## rhombohedral ZnSiN<sub>2</sub> (zinc silicon nitride) (space group R-3m), sheared by +5.4% between the [0001] and [11-20] axes
DFT (PBEsol) results
electron band mass: 0.37 m₀

## trigonal In<sub>2</sub>GaAlN<sub>4</sub> (space group P3m1), biaxially strained by +1% in the (0001) plane, cell otherwise fixed
DFT (PBEsol) results
electron band mass: 0.09 m₀

## NaEuGa6 (space group P4/mmm)
MACE-MPA-0 (machine-learned potential) results
lowest optical-branch frequency at the BZ center (negative for an imaginary mode): -27.27 1/cm

## tetragonal MnCo<sub>7</sub> (space group P4/mmm), -1.2% isotropic strain within the (001) plane
DFT (PBEsol) results
cell parameter a: 3.426 Å
lattice constant c: 7.015 Å
density ρ: 9.425 g/cm³
average nearest-neighbor distance ⟨d<sub>NN</sub>⟩: 2.423 Å
minimum distance from Co to its nearest neighbors: 2.423 Å
longest center-to-vertex distance in the Co coordination polyhedron: 2.453 Å

## tetragonal Cs<sub>2</sub>CuInBr<sub>6</sub> (space group P4/mmm)
DFT (PBEsol) results
density ρ: 4.957 g/cm³
average nearest-neighbor distance ⟨d<sub>NN</sub>⟩: 2.862 Å
cell parameter a: 5.390 Å
lattice constant c: 10.65 Å
Cu-site bond length averaged over the 6 nearest neighbours: 2.672 Å

## tetragonal InAl<sub>2</sub>F<sub>9</sub> (space group P4/mmm), at 1.5 GPa
DFT-LDA results
calculated band gap: 4.33 eV

## CsAgO (space group I4/mmm), at 6 GPa
DFT (PBEsol) results
volume change: -16.32 %

## tetragonal MnPtNi<sub>6</sub> (space group P4/mmm), at 5 GPa
DFT-LDA results
magnetic moment per atom: 0.80 Bohr magnetons per atom